Computed values

InMe3 adsorbed on bare Al(111), coverage 0.91 per nm², intact; r2SCAN+rVV10 (remark: at best metastable, as a reacted form is lower in r2SCAN+rVV10); shortest In-Al bond length between adsorbate and surface 3.16 Å; largest In-C bond length change upon adsorption 0.038 Å
In-Ga-Zn oxide (amorphous, 3:1:2 metal atomic ratio), O atom (bonded to 2 In, 1 Ga and 1 Zn; 4.00 Å from the defect) at interstitial H (charge +1; as a hydroxyl; nearest metals In at 2.6 Å, In at 2.7 Å, In at 2.7 Å, Zn at 2.9 Å and Ga at 3.0 Å); LAK on r2SCAN geometries (remark: such values missed their lab check; a learned potential made the glass; the structure isn't a minimum in HSE06); ¹⁷O NMR quadrupolar coupling parameter C_Q -1.85 MHz
β-Si3N4(0001) with 6.0 NH2 and 6.0 NH per nm², C atom (in C9H21O3Ti; bonded to H, O and 2 C; one of 3 alike) of the adsorbed product of the step N-H* + Ti(OiPr)4 → N-Ti(OiPr)3* + iPrOH, coverage 0.67 per nm²; PBEsol ΔSCF on r2SCAN+rVV10 geometries (remark: not checked against measurements; the product may have lower forms); core-level C 1s binding-energy shift (relative to C bonded to H, O and 2 C in gaseous Ti(OiPr)4) -1.14 eV
zinc-blende SiGe in F-43m, Y on Si's site, an ordered alloy, charge +1, atom: Y with 4 Ge at 2.70 to 2.86 Å and 4 Si at 3.41 to 3.42 Å, part of the defect; HSE06 ΔSCF on r2SCAN geometries (remark: such values missed their lab check, which had only other elements; one k-point can split like atoms by about 0.3 eV); Y 3d XPS chemical shift vs. Y on the Si site (q = -1) 0.37 eV
am-Ga2O3, O atom (bonded to 3 Ga; 3.90 Å from the defect) at an O vacancy holding one H (charge +1; as H on metal; the missing O was bonded to 3 Ga; nearest metals Ga at 1.8 Å, Ga at 2.0 Å, Ga at 2.3 Å, Ga at 3.1 Å and Ga at 3.2 Å); DFT-r2SCAN (remark: not checked against measurements; a learned potential made the glass; without the cell's charged background, about 0.2 eV higher per unit of positive charge; with the core hole its sign may differ); initial-state oxygen 1s core-electron binding energy minus its mean value in the film without defects -0.36 eV; O 1s binding energy shift without final-state effects, relative to the same atom in the absence of the defect -0.01 eV
In-Ga-Zn oxide (amorphous, 1:1:2 metal atomic ratio), O atom (bonded to 1 Ga and 2 Zn; 3.83 Å from the defect) at an O vacancy (charge +2; the missing O was bonded to 1 In, 1 Ga and 2 Zn; nearest metals Zn at 2.4 Å, Zn at 2.4 Å, Ga at 2.6 Å, Zn at 3.3 Å and Ga at 3.4 Å); DFT-r2SCAN (remark: such values missed their lab check; a learned potential made the glass; includes a lasting rearrangement of the glass); ¹⁷O NMR quadrupolar coupling parameter C_Q 4.93 MHz; asymmetry η_Q of the quadrupole coupling tensor 0.61
ionizing electron–P(OH)3 collision in the gas phase that yields the P(OH)2 cation, a neutral OH fragment and 2 free electrons; B2GP-PLYP-D3(BJ)//ωB97X-D3(BJ) (remark: not checked against measurements); thermodynamic threshold energy at 0 K 11.54 eV
gaseous SiH3N(CH2)(CH3); ωB97X-D3(BJ); electric dipole moment 0.97 D
AuAl in P21/m, 0.2 at.% excess Au, cell with β = 92°; RPBE + dilute-defect thermodynamics (remark: the same calculation in r2SCAN missed its lab check on diffusion in compounds); effective activation energy at 300 °C of diffusion by the Al vacancy, formation plus migration (across (100)) 0.93 eV; effective activation energy at 300 °C of diffusion by the Au interstitial, formation plus migration (across (100)) 1.94 eV
amorphous SiBCN with 8% H (modelled as Si28B24N54C8H10), reaction Si-N + HF → Si-F + H-N of one molecule with one Si-N bond, at one 1.67 Å bond picked as typical, with the attacked Si bonded to 3 N and 1 C, and the leaving N to 3 Si at angles of 124° and 140° to the bond; r2SCAN+rVV10 (remark: the glass is a bond-switching model; this glass's gap and easiest reactions may be those of defects; the molecule falls apart with no barrier; the attacked bond doesn't fully break); calculated E_g(Γ) of the product cell 2.27 eV
bixbyite In2O3 in Ia-3, Zr on In's site, charge +1, on the In site with 6 O at 2.13 to 2.23 Å, atom: O with 1 Zr at 2.10 Å and 3 In at 2.19 to 2.30 Å, 2.1 Å from the defect; r2SCAN ΔSCF (remark: such values missed their lab check); O 1s binding energy shift with respect to the pristine bulk 0.58 eV; initial-state O 1s binding-energy shift with respect to the pristine crystal 0.53 eV; final-state contribution to the O 1s core-level shift relative to the perfect crystal 0.05 eV
Cu2O(100) with bridging OH at an areal density of 5.6/nm², standing in for copper's native oxide, reaction O-H* + MoCl5 → O-MoCl4* + HCl, 1.43 nm² cell; HSE06-D3(BJ)//r2SCAN+rVV10 (remark: not checked against measurements; its electronic state is in doubt); reaction energy from the separated reactants to the adsorbed products -2.67 eV; reaction energy from the separated reactants to the separated products -2.23 eV; ΔE_des (gaseous product) 0.43 eV
polar o-phase (Pca21) Hf0.5Zr0.5O2 (001) film with 8 layers of metal ions and vacuum on both sides, polar axis c, Hf and Zr in alternate planes, in-plane lattice relaxed, with areas as cut, bare, faces named by its polarization as cut; r2SCAN+rVV10 (remark: not checked against measurements; the film left that phase as it relaxed, and what it became depends on the search); effective co-ordination number of cation layer 7, counting inwards from the face with positive bound polarisation charge 6.2; effective co-ordination number of cation layer 8, counting inwards from the face with positive bound polarisation charge 5.1
the reaction C2H2* → CHC* + H* on Si-terminated Mo5Si3(110); harmonic transition-state theory on optB88-vdW//rev-vdW-DF2 (remark: the same calculation in rev-vdW-DF2 missed its lab check on barriers); log10 of the forward rate coefficient in s⁻¹ at 200 °C -3.1; log10 of the forward rate coefficient in s⁻¹ at 300 °C -0.2; log10 of the forward rate coefficient in s⁻¹ at 400 °C 1.9; common logarithm of the rate constant of the back reaction in s⁻¹ per site, at 300 °C and unit coverages 2.1; log10 of the reactive uptake coefficient per gas-surface collision at T = 300 °C 0.0
Ti3AlC(001)/m-HfO2(001)/Ti3AlC(001) stack, O atom (bonded to 2 Hf at 2.02 to 2.04 Å and 1 La at 2.45 Å; bonded to the added La; 4.9 Å into the monoclinic HfO2(001) from the electrode's outer plane) at La on Hf's site (2.8 Å into the monoclinic HfO2(001) from the electrode's outer plane) in a stack; LAK ΔSCF on r2SCAN geometries (remark: atoms' shifts narrowly missed their lab check; one small model of the interface; the stack's own moments are left out); defect-induced shift in the O 1s binding energy of the same atom -0.35 eV
splitting of Al(C2H5)Cl* into AlCl* and C2H5* on the Al3Ti(110) surface with aluminum as the outermost layer; harmonic transition-state theory on RPBE//rev-vdW-DF2; log10 of the forward rate coefficient in s⁻¹ at 200 °C 7.8; log10 of the forward rate coefficient in s⁻¹ at 300 °C 8.6; log10 of the forward rate coefficient in s⁻¹ at 400 °C 9.1; common logarithm of the rate constant of the back reaction in s⁻¹ per site, at 300 °C and unit coverages 11.2
isolated Li atom dissolved in compacted a-SiO2, charge 0, mean over cells; r2SCAN+rVV10 on r2SCAN geometries (remark: not checked against measurements; the glass is a bond-switching model; charge or spin leaves the guest in some cells); E_m (10 Å, from lowest-energy site) 0.89 eV
polar o-phase (Pca21) ZrO2 (011) film with 12 layers of metal ions and vacuum on both sides, polar axis c, with 1 × (F⁻ added on the positive face and O replaced by F on the negative face) per 38 Å² cell; r2SCAN+rVV10 (remark: not checked against measurements); surface stress f along the 5.27 Å cell axis (f > 0 for tension) -0.10 N/m; diagonal component of the surface stress tensor perpendicular to the 5.27 Å lattice vector (tension taken as positive) 3.70 N/m; unsigned shear surface stress along the cell's 5.27 Å side 0.02 N/m
rutile phase of TiO2, (110) film strained 50% of the way to the lattice of SnO2, space group Ima2, the ideal rutile cell's axes a ≤ b; DFT-PBEsol (remark: the same calculation in PBEsol on the r2SCAN+rVV10 structure missed its lab check; its symmetry isn't settled); a-axis high-frequency permittivity ε_∞ 7.01; high-frequency dielectric constant along b 7.01; ε_∞ (E ∥ c) 7.44
an SnS-type monolayer of SnSe, at +2% strain along the zigzag axis with the other axis held, uniform polarization reversal at fixed lattice, s is the path length over all atoms; r2SCAN+rVV10 (remark: not checked against measurements); polar metal displacement u_armchair at s = 0.1 Å 0.32 Å; polar metal displacement u_armchair at s = 0.19 Å 0.26 Å; polar metal displacement u_armchair at s = 0.3 Å 0.17 Å; polar metal displacement u_armchair at s = 0.42 Å 0.07 Å; polar metal displacement u_armchair at s = 0.52 Å 0.00 Å
α-quartz silica, arsenic–nitrogen defect pair (As_Si–N_O), charge -1, spin 1/2, about C1 symmetry, nucleus: Si with 4 O at 1.60 to 1.63 Å, 3.08 Å from the atom with the most spin; DFT-HSE06 (remark: this charge is never the stable one; the isotropic part lacks core polarization); ²⁹Si A-tensor principal component of least magnitude 9.68 MHz; intermediate-magnitude principal value of the ²⁹Si hyperfine tensor 11.7 MHz; largest-magnitude principal value of the ²⁹Si hyperfine tensor 12.7 MHz
rutile TiO2 with 2 In_Ti and 2 H_i per 8-f.u. cell, lowest arrangement found, stress-free, space group Ima2, the ideal rutile cell's axes a ≤ b, single domain at 0 K and fixed strain; DFT (LDA) (remark: the same calculation in r2SCAN+rVV10 missed its lab check; undoped rutile TiO2 comes out much too soft); effective dielectric constant along the c axis over a ±1 MV/cm field range 41.2; P_c(E_c = 1 MV/cm) − P_c(0) for a field along c 3.56 μC cm⁻²; charged energy density for a c-axis field of 1 MV/cm 1.78 J/cm³
CHCHCHCC adsorbed on the Mo(111) surface; rev-vdW-DF2; q_Bader(ads) -2.20 e; adsorption-induced work function shift Δφ for a surface area of 1.2 nm² per adsorbate -0.14 eV; highest harmonic vibrational frequency of the adsorbate 3067 1/cm
Ru(PF2) adsorbed on Ru(0001); RPBE//rev-vdW-DF2 (remark: the same calculation in rev-vdW-DF2 missed its lab check); formation energy taking Ru(s), HF(g), PH3(g) and H2(g) as the reference states -0.71 eV
reduced-density amorphous InGaZnO4 (ρ = 5.24 g cm⁻³), O atom (neighbours Ga at 1.85 Å (which has 4 O), Ga at 1.91 Å (5 O), Ga at 1.92 Å (4 O)), defect-free, quenched sample 2; LAK ΔSCF on r2SCAN geometries (remark: not checked against measurements; a learned potential made the glass); XPS chemical shift ΔE_b of the O 1s level relative to its mean in the defect-free film 0.72 eV
wurtzite-type AlN with strontium substituted on 4.17% and titanium on 4.17% of the cation sites, stress-free, one quasi-random Al44Sr2Ti2N48 cell, single domain; DFT (LDA) (remark: the same calculation in r2SCAN+rVV10 missed its lab check); piezoelectric modulus d33 7.8 pm/V; piezoelectric modulus d31 -3.0 pm/V; piezoelectric modulus d15 -3.7 pm/V; substrate-clamped piezoelectric response d33,f along c 5.54 pm/V
SiH2I2 adsorbed on hydroxylated anatase TiO2(001), with 4.7 terminal OH per nm², coverage 0.78 per nm², intact; rev-vdW-DF2//r2SCAN+rVV10 (remark: not checked against measurements; the real surface's reconstruction is left out; at best metastable, as a reacted form is lower in r2SCAN+rVV10); adsorption energy (negative if bound) -0.49 eV
H3PO4-mediated Si–N bond hydrolysis in Si(CH3)3–NHSiH3 (SiCN cluster model) in water, 3 further explicit waters, etchant at 1 mol/L, direct path with no adduct; LC-ωPBE-D3(BJ)/SMD//B3LYP-D4 (remark: this method missed its lab check); Gibbs free energy of the reactant complex relative to the separated reactants at 25 °C 8.3 kJ mol⁻¹; Gibbs energy of activation Δ‡G at 25 °C referenced to the separated reactants (Si–O bond making, Si–N bond breaking, hydrogen transfer) 47.8 kJ mol⁻¹; G(product complex) − G(separated reactants) at 25 °C -24.8 kJ mol⁻¹
Sb_Se in free-standing monolayer 2H-WSe2; DFT-HSE06 (remark: such sites, shapes and spins missed their lab check); shortest Sb–W bond length, charge state -1 2.74 Å; Bader partial charge on the Sb atom, cell charge -1 -0.04 e
amorphous Ga-Zn oxide (Ga:Zn = 1:1), Zn atom (neighbours O at 1.93, 1.98, 1.99, 2.30 and 2.37 Å; H at 1.68 Å; nearest metal Zn at 3.00 Å; 1.68 Å from the defect) at interstitial H (charge 0; as H on metal; nearest metals Zn at 1.7 Å, Zn at 2.4 Å, Ga at 2.6 Å, Zn at 2.9 Å and Ga at 3.0 Å); DFT-r2SCAN (remark: a learned potential made the glass; the isotropic part lacks core polarization; this form is never the stable one in HSE06); Fermi contact term a_iso for ⁶⁷Zn -51.4 MHz; ⁶⁷Zn HFC tensor principal value of least magnitude -29.5 MHz; ⁶⁷Zn hyperfine principal value (intermediate in magnitude) -49.3 MHz; ⁶⁷Zn hyperfine coupling A_zz (largest-magnitude principal value) -75.4 MHz
copper hydride in P63mc, no. 186; rev-vdW-DF2 (remark: not checked against measurements); harmonic ΔG of formation from Cu(s) + H2(g) at 200 °C and 1 bar H2 0.276 eV atom⁻¹; harmonic ΔG of formation from Cu(s) + H2(g) at 300 °C and 1 bar H2 0.303 eV atom⁻¹; harmonic ΔG of formation from Cu(s) + H2(g) at 400 °C and 1 bar H2 0.330 eV atom⁻¹
otherwise clean Ge0.875Sn0.125(001)-2×1, strained to the lattice of Ge (−1.9%), reaction Cl* + H* → HCl(g) (recombinative desorption) at the two atoms of one dimer (Ge-Cl and Ge-H), 2.56 nm² cell; r2SCAN+rVV10 (remark: one random arrangement of the alloy); transition-state interatomic distance of the Cl–H bond made in the reaction 1.44 Å; R(Ge-H) in the transition-state geometry, bond broken 2.03 Å; R(Ge-Cl) in the transition-state geometry, bond broken 2.60 Å; lower limit of the transition-state imaginary frequency 170 1/cm